Calculated properties

an O vacancy with added SH near the interface of amorphous Al2O3 on amorphous InGaZnO4, 0.2 Å into the amorphous InGaZnO4 from interface 1 | TASK (remark: one site in one model; a metastable level in HSE06; the passivant doesn't stay bonded at the defect; an unsure charge correction; its depth differs with its charge; the same calculation in HSE06 missed its lab check) | transition level above valence band of amorphous InGaZnO4 (+5/+4) 1.39 eV
O vacancy decorated with 2 H atoms near the amorphous SiO2/amorphous InGaZnO4 interface, 2.2 Å into the amorphous InGaZnO4 from interface 2 | HISS (remark: one site in one model; the glass itself may hold the carrier; the passivant doesn't stay bonded at the defect; a nearby site is lower; a lower state of another sort isn't counted; includes a wider rearrangement of the stack; an unsure charge correction; the same calculation in HSE06 missed its lab check) | transition level above valence band of amorphous InGaZnO4 (+4/+2) 3.44 eV